DFT results

PBEsol on r2SCAN+rVV10 geometries gives the Pt(111)/wz-Al0.67Sc0.33N(0001)/Pt(111) heterostructure under short-circuit conditions (8 cation planes thick, ordered alloy with zigzag chains of the rarer cation, fcc Pt strained to fit the film, abrupt single-domain model, with 1 N removed and 1 O added for each outermost cation at its top interface) (remark: not checked against measurements) an energy difference between polarization states (up minus down) of 0.01 J m-2.
LDA on r2SCAN+rVV10 geometries gives a shorted capacitor of polar (Pca21) Hf0.5Zr0.5O2 (111) between Pt(111) electrodes (6 cation planes thick, ordered alloy, fcc Pt strained to fit the film, abrupt single-domain model, polarization counted from cubic fluorite, with 1 O added for each outermost cation at its top interface) (remark: not checked against measurements; an electrode reconstructed; an energy is sensitive to the k-mesh) an energy difference between polarization states (up minus down) of -0.31 J m-2.
LDA on r2SCAN+rVV10 geometries gives tetragonal (P4mm) PbTiO3(001) sandwiched between short-circuited Cr(001) electrodes (16 cation planes thick, ending in TiO2 below and PbO above, bcc Cr strained to fit the film, abrupt single-domain model) (remark: not checked against measurements; an energy is sensitive to spin) an energy difference between polarization states (up minus down) of 1.08 J m-2.
LDA on r2SCAN+rVV10 geometries gives a shorted capacitor of polar (Pca21) Hf0.5Zr0.5O2 (001) on Ti-ended TiN(111) and under Nb-ended NbN(111) (8 cation planes thick, ordered alloy, rock-salt TiN and rock-salt NbN strained to fit the film, abrupt single-domain model, polarization counted from cubic fluorite) (remark: not checked against measurements; an electrode reconstructed) an energy difference between polarization states (up minus down) of -0.36 J m-2.
PBEsol with a finer k-mesh on r2SCAN+rVV10 geometries gives a zero-bias MIM junction of FE Hf0.5Zr0.5O2(001) (Pca2_1) with Mo(110) on both sides (8-cation-plane ordered-alloy film, bcc Mo electrodes strained to the film's in-plane lattice, abrupt monodomain model, P referenced to cubic fluorite, top electrode's interfacial plane replaced by Ta) (remark: not checked against measurements) an energy difference between polarization states (up minus down) of 0.31 J m-2.